Calculations on the band of the wag of CH2 bonded to two C (mixed with the C-C stretch of CH bonded to two C and Ru; bend of CH bonded to two C and Ru; one mode per cell) at the reacting site before the step O-H* + O-Ru(EtCp)* → (O)2Ru* + EtCpH (earlier: Ru(EtCp)(dmpd) binds at O-H and loses dmpd as Hdmpd; dmpd = 2,4-dimethylpentadienyl) on amorphous SiO2 with 4.1 OH per nm² (1.5 nm² cell) with rev-vdW-DF2 (remark: such values missed their lab check in r2SCAN+rVV10; one small patch, and a learned potential made the glass) yield a ν̃_harm of 1299 cm-1. Calculations on the reaction O-H* + GeF4 → O-GeF3* + HF (first ligand exchange) on hydroxylated monoclinic HfO2(-111), with 2.3 terminal OH and 2.3 bridging OH per nm² (1.31 nm² cell) with HSE06-D3(BJ)//r2SCAN+rVV10 yield an E_LUMO − E_vac of the slab after reaction, with any gaseous byproduct removed of -2.44 eV.